Calculated properties

With PBE, we obtain for a (11-20)-oriented slab of intermetallic TlPb (thickness ≈ 10 Å, indexed as {110} in the underlying cubic cell, Sn substituted for the outermost Pb) an average DOS within approximately ±0.2 eV of the Fermi level of 0.544 states/eV per atom.